Computed values

rutile SnO2 (space group P42/mnm), Ag on Sn's site, charge 0, spin 1/2, about C2h symmetry, nucleus: Sn with 6 O at 2.06 to 2.07 Å, 5.73 Å from the atom with the most spin, mean of 4 alike
functional: DD-PBE0 on HSE06 geometries
remark: the isotropic part lacks core polarization
a_iso(¹¹⁹Sn): 9.71 MHz
¹¹⁹Sn dipolar hyperfine coupling T (A∥ = a_iso + 2T): -0.14 MHz

monoclinic HfO2 (space group P21/c), Sn on Hf's site next to W on Hf's site, charge 0, spin 1, about C1 symmetry, nucleus: Sn with 7 O at 2.03 to 2.35 Å, part of the defect, 3.41 Å from the atom with the most spin
functional: DD-PBE0 on HSE06 geometries
remark: the isotropic part lacks core polarization
a_iso(¹¹⁹Sn): -433 MHz
¹¹⁹Sn dipolar hyperfine coupling T (A∥ = a_iso + 2T): -4.50 MHz

β-Ga2O3 (space group C2/m, No. 12), nearest-neighbor Li(Ga)–Sn(Ga) pair, charge 0, spin 1/2, on the Ga site with 6 O at a mean 2.00 Å and the Ga site with 6 O at a mean 2.00 Å, about C1 symmetry, nucleus: Sn with 6 O at 1.96 to 2.14 Å, part of the defect, 4.79 Å from the atom with the most spin
functional: r2SCAN on HSE06 geometries
remark: the isotropic part lacks core polarization
a_iso(¹¹⁹Sn): 4.13 MHz
¹¹⁹Sn dipolar hyperfine coupling T (A∥ = a_iso + 2T): -0.24 MHz